Computed values

Task: estimate the HSEsol result for a (110) slab of TiNbSi₄ (C2/m) (10.2 Å film).
Answer: calculated band gap E_g 0.0 eV

Task: estimate the HISS result for neutral Vac_Ag in Au₇Ag₂ (P-31m) (27-atom cell) (remark: doubtful).
Answer: electronic density of states near the Fermi level (within about 0.4 eV) 0.285 states/eV per atom